rev-vdW-DF2 gives surface-bound AlCl₂ on aluminum-terminated Al₃Ti(110) a shortest bond from adsorbate Al to surface Ti of 2.59 Å, a shortest bond from adsorbate Al to surface Al of 2.88 Å, a shortest bond from adsorbate Cl to surface Al of 2.54 Å and a longest Al-Cl bond length within the adsorbate of 2.27 Å.

rev-vdW-DF2 predicts that AlCpI2 adsorbed on Al-terminated γ-TiAl(110) (remark: some starts fell apart, so it may be short-lived) has a shortest bond from adsorbate Al to surface Ti of 2.68 Å, a shortest bond from adsorbate Al to surface Al of 2.75 Å, a shortest bond from adsorbate C to surface Al of 2.52 Å, a shortest bond from adsorbate I to surface Al of 2.86 Å, a longest C-C bond length within the adsorbate of 1.46 Å and a Al-C bond length within the adsorbate of 2.24 Å.